Relaxed structures from a DFT study of Ga on As's site at the Ga core of the Lomer edge dislocation in GaAs (F-43m)

They can include metastable forms and reference structures, such as a clean host or a free molecule. Learned potentials proposed many of the starting structures, and made any amorphous part.

The defect in the dipole's cell (As279Ga281, charge -1, net moment 1 μB), relaxed in r2SCAN:
560
Lattice="19.9079 -20.1493 -2.0116 19.9108 20.1493 1.9971 0 0 16.0337" pbc="T T T"
Ga 19.976 -18.009 -0.017
As 22.057 -16.552 -0.006
As 18.099 -16.511 -0.012
Ga 24.435 -12.272 -0.011
Ga 20.444 -12.24 -0.01
Ga 16.543 -12.143 -0.008
Ga 12.632 -11.992 -0.006
As 26.512 -10.873 -0.011
As 18.527 -10.75 -0.008
As 22.454 -10.8 -0.009
As 10.612 -10.69 -0.003
As 14.631 -10.68 -0.007
Ga 8.628 -6.731 0.019
Ga 12.566 -6.665 -0.014
Ga 16.477 -6.561 -0.008
Ga 20.353 -6.468 -0.01
Ga 24.377 -6.459 -0.011
Ga 28.483 -6.374 -0.01
Ga 32.593 -6.372 -0.012
As 10.563 -5.358 0
As 14.476 -5.223 -0.006
As 18.331 -5.032 -0.009
As 22.306 -5.023 -0.01
As 26.359 -4.972 -0.011
As 34.718 -4.97 -0.016
As 30.538 -4.859 -0.013
Ga 9.339 -1.216 0.016
Ga 11.779 -1.248 -0.011
Ga 5.665 -0.786 0.032
Ga 15.637 -0.815 -0.004
Ga 1.625 -0.737 -0.01
Ga 19.668 -0.741 -0.008
Ga 23.718 -0.701 -0.008
Ga 37.371 -0.695 -0.019
Ga 27.8 -0.629 -0.013
Ga 33.279 -0.625 -0.016
As 6.7 -5.296 0.075
As 19.57 -19.4 1.995
Ga 18.306 -15.094 1.993
Ga 22.262 -15.127 1.995
As 20.333 -13.657 1.997
As 24.348 -13.719 1.996
As 16.48 -13.524 1.995
Ga 10.617 -9.356 2.006
Ga 18.521 -9.355 1.995
Ga 22.452 -9.354 1.994
Ga 26.503 -9.384 1.993
Ga 30.534 -9.386 1.993
Ga 14.613 -9.33 1.994
As 8.6 -8.056 2.024
As 12.605 -8.011 1.993
As 16.564 -7.93 1.996
As 20.46 -7.892 1.994
As 24.462 -7.92 1.993
As 28.512 -7.871 1.993
Ga 10.586 -4.027 2.01
Ga 14.363 -3.857 1.996
Ga 6.812 -3.837 2.029
Ga 18.142 -3.621 1.996
Ga 22.121 -3.593 1.994
Ga 26.224 -3.518 1.993
Ga 34.849 -3.514 1.989
Ga 30.538 -3.365 1.989
As 8.768 -2.506 2.014
As 12.41 -2.511 1.996
As 5.112 -2.177 2.026
As 16.088 -2.21 1.996
As 20.033 -2.148 1.995
As 24.052 -2.12 1.995
As 37.016 -2.115 1.986
As 28.223 -2.022 1.991
As 32.847 -2.02 1.988
Ga 13.034 1.918 2.001
Ga 8.242 1.973 2.032
Ga 4.075 2.119 2.008
Ga 17.166 2.097 1.996
Ga 21.184 2.139 1.996
Ga 25.116 2.2 1.995
Ga 35.953 2.204 1.987
Ga 28.799 2.664 1.992
Ga 32.269 2.665 1.988
As 10.641 3.153 2.017
As 6.262 3.492 2.012
As 14.983 3.467 1.997
As 19.089 3.576 1.997
As 23.058 3.633 1.996
As 26.773 3.915 1.994
As 34.293 3.919 1.989
As 30.533 4.261 1.992
Ga 8.608 7.737 2.002
Ga 12.641 7.737 2.001
Ga 16.711 7.863 1.998
Ga 20.695 7.89 1.997
Ga 24.592 7.986 1.997
Ga 28.51 8.15 1.994
As 10.624 9.258 2.001
As 14.642 9.273 2
As 18.689 9.333 1.998
As 22.608 9.377 1.998
As 26.501 9.448 1.996
Ga 24.604 13.524 2.03
Ga 16.79 13.694 1.994
Ga 20.793 13.663 2
As 18.863 15.132 1.992
As 22.805 15.102 1.997
Ga 19.961 -17.998 4
As 18.086 -16.503 4.001
As 22.049 -16.55 3.999
Ga 24.432 -12.267 3.998
Ga 20.441 -12.235 4
Ga 16.544 -12.145 4
Ga 12.636 -11.995 4.005
As 26.512 -10.871 3.998
As 22.451 -10.796 3.999
As 10.618 -10.694 4.01
As 14.633 -10.68 3.999
As 18.525 -10.747 4.001
Ga 8.623 -6.685 4.01
Ga 12.586 -6.675 4.003
Ga 16.485 -6.56 4.001
Ga 20.36 -6.47 3.999
Ga 24.379 -6.461 3.998
Ga 28.48 -6.374 3.996
Ga 32.588 -6.374 3.995
As 10.6 -5.366 4.008
As 6.719 -5.235 4.009
As 14.488 -5.221 4
As 18.342 -5.034 4
As 22.312 -5.024 3.999
As 26.36 -4.973 3.999
As 34.704 -4.971 3.994
As 30.533 -4.857 3.996
Ga 9.384 -1.22 4.012
Ga 11.818 -1.232 4.005
Ga 5.552 -0.817 4.024
Ga 15.663 -0.819 4.003
Ga 1.557 -0.738 4.006
Ga 19.681 -0.744 4
Ga 23.725 -0.703 4
Ga 37.34 -0.698 3.992
Ga 27.81 -0.631 3.996
Ga 33.258 -0.628 3.995
As 13.468 0.533 4.004
As 7.751 0.555 4.006
As 3.688 0.713 4.011
As 17.542 0.693 4
As 21.579 0.738 4
As 25.616 0.816 3.998
As 35.45 0.822 3.993
As 29.289 1.328 3.998
As 31.779 1.329 3.994
Ga 10.633 4.67 4.016
Ga 6.409 4.935 4.009
Ga 14.827 4.913 4.003
Ga 18.879 4.999 4.002
Ga 22.841 5.044 4.001
Ga 26.681 5.286 3.999
Ga 34.379 5.293 3.993
Ga 30.532 5.56 3.996
As 8.589 6.236 4.008
As 12.663 6.238 4.008
As 16.795 6.408 4.002
As 20.806 6.468 4.001
As 24.665 6.611 4
As 28.519 6.818 3.998
As 32.54 6.824 3.996
Ga 14.654 10.765 4.003
Ga 18.688 10.779 4.003
Ga 22.599 10.758 4.011
Ga 26.509 10.778 4.01
As 16.692 12.23 3.999
As 20.676 12.237 4.004
As 24.557 12.169 4.028
As 12.646 12.278 4.004
Ga 22.999 16.524 4.003
Ga 19.039 16.561 3.999
As 21.118 18.01 3.995
As 19.57 -19.4 6.006
Ga 18.306 -15.092 6.009
Ga 22.261 -15.126 6.002
As 20.333 -13.656 6.004
As 24.347 -13.72 6
As 16.479 -13.521 6.008
Ga 18.523 -9.354 6.006
Ga 22.454 -9.354 6.005
Ga 26.504 -9.384 6.002
Ga 30.533 -9.386 6.001
Ga 10.613 -9.343 6.008
Ga 14.621 -9.336 6.006
As 8.601 -8.032 6.009
As 12.616 -8.02 6.007
As 16.567 -7.929 6.007
As 20.463 -7.893 6.005
As 24.464 -7.919 6.003
As 28.513 -7.869 6.002
Ga 10.601 -4.025 6.008
Ga 6.832 -3.864 6.01
Ga 14.374 -3.861 6.007
Ga 18.149 -3.622 6.005
Ga 22.124 -3.594 6.004
Ga 26.224 -3.517 6.003
Ga 34.841 -3.516 5.999
Ga 30.535 -3.363 6.001
As 8.778 -2.508 6.008
As 12.427 -2.512 6.008
As 5.116 -2.211 6.011
As 16.098 -2.212 6.006
As 20.038 -2.148 6.005
As 24.054 -2.12 6.005
As 37.006 -2.116 5.998
As 28.223 -2.022 6.002
As 32.842 -2.02 6
Ga 8.185 1.925 6.01
Ga 13.036 1.921 6.007
Ga 4.06 2.117 6.012
Ga 17.169 2.096 6.005
Ga 21.186 2.137 6.005
Ga 25.12 2.196 6.003
Ga 35.943 2.204 5.998
Ga 28.798 2.663 6.003
Ga 32.268 2.665 5.999
As 10.62 3.13 6.008
As 6.247 3.489 6.01
As 14.985 3.468 6.007
As 19.091 3.575 6.005
As 23.061 3.629 6.004
As 26.773 3.914 6.002
As 34.29 3.922 5.999
As 30.532 4.261 6
Ga 8.607 7.741 6.009
Ga 12.646 7.744 6.008
Ga 16.71 7.861 6.008
Ga 20.691 7.885 6.008
Ga 24.593 7.982 6.008
Ga 28.515 8.146 6.006
As 10.625 9.26 6.008
As 14.645 9.277 6.008
As 18.687 9.331 6.007
As 22.606 9.369 6.013
As 26.504 9.439 6.012
Ga 24.636 13.573 6.009
Ga 16.774 13.688 6.006
Ga 20.777 13.667 6.006
As 18.836 15.126 6.004
As 22.788 15.106 6.005
Ga 19.976 -18.008 8.017
As 22.057 -16.551 8.003
As 18.099 -16.51 8.014
Ga 24.434 -12.272 8.007
Ga 20.443 -12.239 8.011
Ga 16.543 -12.141 8.013
Ga 12.636 -11.994 8.01
As 26.512 -10.874 8.005
As 22.454 -10.799 8.009
As 10.617 -10.693 8.007
As 14.632 -10.677 8.015
As 18.527 -10.749 8.011
Ga 8.623 -6.684 8.009
Ga 12.586 -6.675 8.011
Ga 16.485 -6.56 8.012
Ga 20.36 -6.47 8.01
Ga 24.38 -6.461 8.008
Ga 28.48 -6.375 8.007
Ga 32.587 -6.374 8.007
As 10.601 -5.366 8.009
As 6.719 -5.234 8.01
As 14.488 -5.221 8.014
As 18.343 -5.034 8.011
As 22.312 -5.024 8.009
As 26.36 -4.973 8.008
As 34.704 -4.971 8.005
As 30.533 -4.857 8.007
Ga 9.384 -1.22 8.004
Ga 11.818 -1.232 8.011
Ga 5.552 -0.817 7.998
Ga 15.663 -0.819 8.009
Ga 1.558 -0.738 8.018
Ga 19.681 -0.743 8.009
Ga 23.725 -0.703 8.01
Ga 37.34 -0.697 8.004
Ga 27.811 -0.631 8.008
Ga 33.258 -0.627 8.006
As 13.468 0.534 8.01
As 7.751 0.556 8.014
As 3.688 0.713 8.012
As 17.542 0.693 8.01
As 21.579 0.739 8.01
As 25.616 0.816 8.009
As 35.45 0.823 8.005
As 29.289 1.329 8.008
As 31.779 1.33 8.005
Ga 10.633 4.67 8.001
Ga 6.408 4.935 8.011
Ga 14.826 4.912 8.011
Ga 18.876 4.995 8.011
Ga 22.84 5.039 8.008
Ga 26.682 5.282 8.008
Ga 34.382 5.29 8.006
Ga 30.535 5.556 8.006
As 8.589 6.236 8.009
As 12.662 6.238 8.007
As 16.794 6.405 8.012
As 20.804 6.461 8.009
As 24.664 6.604 8.008
As 28.522 6.811 8.007
As 32.543 6.82 8.006
Ga 14.651 10.764 8.013
Ga 18.687 10.779 8.01
Ga 22.607 10.774 8.009
Ga 26.511 10.797 8.007
As 16.687 12.227 8.011
As 20.673 12.241 8.01
As 24.561 12.198 8.008
As 12.643 12.28 8.013
Ga 22.983 16.52 8.009
Ga 19.025 16.556 8.011
As 21.104 18.007 8.009
As 19.61 -19.42 10.023
Ga 18.308 -15.091 10.015
Ga 22.269 -15.136 10.013
As 20.339 -13.663 10.014
As 24.353 -13.726 10.01
As 16.48 -13.522 10.015
Ga 10.617 -9.355 10.011
Ga 18.522 -9.355 10.015
Ga 22.453 -9.355 10.014
Ga 26.504 -9.387 10.01
Ga 30.534 -9.388 10.01
Ga 14.613 -9.328 10.02
As 8.6 -8.055 9.995
As 12.605 -8.01 10.022
As 16.565 -7.93 10.016
As 20.461 -7.893 10.015
As 24.463 -7.921 10.012
As 28.512 -7.872 10.01
Ga 10.586 -4.026 10.006
Ga 14.363 -3.857 10.018
Ga 6.812 -3.837 9.99
Ga 18.142 -3.621 10.014
Ga 22.121 -3.593 10.013
Ga 26.224 -3.518 10.013
Ga 34.849 -3.514 10.01
Ga 30.538 -3.364 10.013
As 8.768 -2.506 10.002
As 12.41 -2.511 10.021
As 5.111 -2.177 9.996
As 16.088 -2.21 10.016
As 20.033 -2.147 10.015
As 24.052 -2.12 10.015
As 37.016 -2.115 10.01
As 28.223 -2.022 10.013
As 32.847 -2.02 10.013
Ga 13.034 1.918 10.013
Ga 8.242 1.974 9.987
Ga 4.075 2.12 10.015
Ga 17.165 2.096 10.015
Ga 21.183 2.137 10.015
Ga 25.117 2.198 10.013
Ga 35.953 2.204 10.011
Ga 28.799 2.663 10.014
Ga 32.27 2.664 10.012
As 10.641 3.153 10
As 6.262 3.493 10.008
As 14.983 3.466 10.018
As 19.088 3.574 10.017
As 23.058 3.631 10.014
As 26.773 3.913 10.013
As 34.294 3.919 10.011
As 30.534 4.26 10.012
Ga 8.607 7.736 10.016
Ga 12.641 7.737 10.015
Ga 16.709 7.861 10.015
Ga 20.691 7.885 10.01
Ga 24.592 7.983 10.009
Ga 28.514 8.147 10.008
As 10.624 9.258 10.017
As 14.641 9.273 10.016
As 18.687 9.331 10.014
As 22.605 9.369 10.005
As 26.503 9.44 10.002
Ga 24.636 13.573 10.006
Ga 16.774 13.688 10.017
Ga 20.777 13.667 10.014
As 18.836 15.126 10.017
As 22.788 15.106 10.013
As 6.699 -5.296 11.945
Ga 19.979 -18 12.017
As 22.071 -16.564 12.015
As 18.099 -16.508 12.018
Ga 24.436 -12.276 12.015
Ga 20.445 -12.24 12.017
Ga 16.544 -12.143 12.019
Ga 12.632 -11.992 12.021
As 26.513 -10.875 12.015
As 18.528 -10.751 12.018
As 22.455 -10.801 12.017
As 10.613 -10.689 12.02
As 14.632 -10.68 12.02
Ga 8.627 -6.731 12
Ga 12.566 -6.664 12.029
Ga 16.477 -6.561 12.02
Ga 20.354 -6.468 12.018
Ga 24.378 -6.46 12.016
Ga 28.483 -6.374 12.013
Ga 32.593 -6.373 12.013
As 10.563 -5.358 12.017
As 14.476 -5.223 12.02
As 18.331 -5.032 12.02
As 22.306 -5.023 12.018
As 26.359 -4.973 12.018
As 34.717 -4.97 12.015
As 30.538 -4.859 12.015
Ga 9.339 -1.215 12.001
Ga 11.779 -1.248 12.028
Ga 5.664 -0.785 11.99
Ga 15.637 -0.815 12.017
Ga 1.625 -0.737 12.034
Ga 19.668 -0.742 12.018
Ga 23.718 -0.701 12.018
Ga 37.371 -0.695 12.015
Ga 27.8 -0.629 12.018
Ga 33.279 -0.626 12.017
As 13.432 0.525 12.023
As 7.793 0.63 11.975
As 3.737 0.708 12.007
As 17.525 0.69 12.02
As 21.569 0.737 12.019
As 25.609 0.818 12.016
As 35.472 0.819 12.014
As 29.29 1.324 12.016
As 31.783 1.324 12.014
Ga 10.627 4.664 12.017
Ga 6.414 4.925 12.02
Ga 14.826 4.913 12.02
Ga 18.878 5 12.019
Ga 22.84 5.045 12.017
Ga 26.681 5.286 12.016
Ga 34.38 5.294 12.013
Ga 30.532 5.56 12.015
As 8.589 6.234 12.02
As 12.659 6.234 12.02
As 16.794 6.408 12.02
As 20.806 6.469 12.017
As 24.665 6.611 12.016
As 28.519 6.818 12.014
As 32.54 6.825 12.013
Ga 14.653 10.763 12.021
Ga 18.688 10.779 12.017
Ga 22.599 10.759 12.006
Ga 26.509 10.778 12.005
As 16.691 12.228 12.022
As 20.676 12.238 12.015
As 24.557 12.17 11.988
As 12.646 12.277 12.021
Ga 22.999 16.524 12.015
Ga 19.039 16.561 12.022
As 21.118 18.01 12.024
As 19.61 -19.42 14.01
Ga 18.308 -15.091 14.021
Ga 22.269 -15.137 14.018
As 20.339 -13.663 14.02
As 24.353 -13.727 14.02
As 16.48 -13.523 14.022
Ga 18.522 -9.356 14.022
Ga 22.454 -9.356 14.02
Ga 26.505 -9.385 14.018
Ga 30.534 -9.387 14.018
Ga 10.607 -9.349 14.025
Ga 14.615 -9.332 14.023
As 8.591 -8.039 14.026
As 12.604 -8.017 14.024
As 16.564 -7.931 14.023
As 20.461 -7.894 14.021
As 24.463 -7.92 14.02
As 28.514 -7.87 14.018
Ga 6.814 -4.142 14.027
Ga 10.443 -4.036 14.025
Ga 14.306 -3.868 14.024
Ga 18.106 -3.618 14.022
Ga 22.103 -3.591 14.021
Ga 26.215 -3.512 14.02
Ga 34.896 -3.51 14.016
Ga 30.549 -3.35 14.018
As 12.316 -2.551 14.025
As 8.562 -2.446 14.025
As 16.033 -2.213 14.023
As 20.005 -2.149 14.022
As 24.036 -2.121 14.022
As 37.1 -2.125 14.015
Ga 5.428 -2.011 14.027
As 28.212 -2.019 14.019
As 32.886 -2.022 14.017
Ga 8.218 1.948 14.026
Ga 13.025 1.923 14.024
Ga 4.084 2.094 14.028
Ga 17.162 2.098 14.022
Ga 21.182 2.14 14.022
Ga 25.117 2.2 14.021
Ga 35.955 2.207 14.015
Ga 28.8 2.663 14.02
Ga 32.269 2.665 14.017
As 10.628 3.144 14.025
As 6.26 3.487 14.027
As 14.979 3.467 14.024
As 19.087 3.576 14.023
As 23.057 3.633 14.021
As 26.773 3.915 14.02
As 34.293 3.92 14.016
As 30.533 4.261 14.018
Ga 8.608 7.735 14.026
Ga 12.641 7.736 14.025
Ga 16.711 7.863 14.024
Ga 20.695 7.89 14.021
Ga 24.592 7.987 14.019
Ga 28.51 8.15 14.019
As 10.624 9.257 14.026
As 14.641 9.273 14.025
As 18.689 9.334 14.023
As 22.608 9.378 14.019
As 26.501 9.448 14.018
Ga 24.604 13.524 13.986
Ga 16.789 13.694 14.028
Ga 20.793 13.664 14.019
As 18.862 15.131 14.029
As 22.804 15.102 14.021
As 13.432 0.526 16.025
As 3.738 0.707 16.049
As 17.525 0.691 16.025
As 21.569 0.738 16.026
As 25.608 0.819 16.025
As 35.472 0.819 16.018
As 29.289 1.325 16.023
As 31.782 1.325 16.019
Ga 10.628 4.664 16.033
Ga 6.414 4.925 16.033
Ga 14.826 4.913 16.028
Ga 18.878 5 16.027
Ga 22.841 5.045 16.025
Ga 26.681 5.287 16.024
Ga 34.38 5.293 16.02
Ga 30.531 5.56 16.022
As 8.59 6.234 16.032
As 12.66 6.233 16.03
As 16.794 6.408 16.028
As 20.806 6.469 16.026
As 24.664 6.613 16.024
As 28.519 6.818 16.023
As 32.54 6.823 16.021
Ga 14.653 10.764 16.029
Ga 18.692 10.78 16.027
Ga 22.608 10.769 16.025
Ga 26.502 10.789 16.024
As 16.693 12.228 16.028
As 20.68 12.242 16.026
As 24.559 12.197 16.024
As 12.646 12.279 16.029
Ga 23.329 16.462 16.026
Ga 19.161 16.57 16.027
As 21.354 17.962 16.026
As 7.793 0.63 16.078
